Simulation summary

1. Ag2Cu2NiPdSn2 in Pm, 2 + 2 superlattice: DFT-PBEsol average bond length from Ni to its 12 closest atoms 2.767 Å, average bond length from Pd to its 12 closest atoms 2.818 Å
2. Fe4CoNiPt2 in Pmmm, 1 + 1 superlattice: DFT-PBEsol average bond length from Ni to its 12 closest atoms 2.556 Å
3. Ir2Cu3Ni3 in P2/m, SL with (m, n) = (1, 1): DFT-PBE average bond length from Ni to its 12 closest atoms 2.591 Å, average bond length from Cu to its 12 closest atoms 2.595 Å
4. Co2NiCu in P2/m: DFT-PBEsol average bond length from Ni to its 12 closest atoms 2.466 Å